Computed values

- GeSn2N4 (space group P2_1/m, monoclinic): DFT-PBEsol Hill shear modulus 41.52 GPa, Hill Young's modulus EH 113.0 GPa, Poisson's ratio from the Hill-averaged bulk and shear moduli 0.361, calculated Vickers hardness (empirical relation) 6.269 GPa, polycrystalline longitudinal sound velocity 5.763 km/s
- NbW (space group Pm-3m): PET-MAD-S 1.6 (machine-learned potential) Hill shear modulus 57.45 GPa, Hill Young's modulus EH 154.2 GPa, mixing enthalpy (reference states: Nb and W, both in space group Im-3m) -11.43 meV/atom, Poisson's ratio from the Hill-averaged bulk and shear moduli 0.342, polycrystalline longitudinal sound velocity 4.212 km/s, speed of sound (shear waves, polycrystal) 2.064 km/s